DFT results

* Mg-Ni compound MgNi in P63/mmc, #194: DFT (r2SCAN) average volume per atom 14 Å3/atom
* Ti3VO6 in R3: DFT (PBEsol) average volume per atom 10 Å3/atom
* Sr-Ca-Au compound SrCa4Au2 in P21/m, #11: DFT (PBEsol) average volume per atom 31 Å3/atom
* Y3PSe2 in P-3m1, #164: DFT (PBEsol) average volume per atom 23 Å3/atom
* BaCuCrTe3 (barium copper chromium telluride) in P21/m, #11: DFT (r2SCAN) average volume per atom 29 Å3/atom
* Ca-Cu-Al compound CaCuAl in Pnma, #62: PET-OMat-S (machine-learned potential) average volume per atom 20 Å3/atom
* Ba-Pd-Ag compound BaPdAg2 in R-3m, #166: DFT (r2SCAN) average volume per atom 26 Å3/atom
* Sr-Ca-Zn compound SrCa3Zn2 in P4mm, #99: PET-MAD-S 1.6 (machine-learned potential) average volume per atom 32 Å3/atom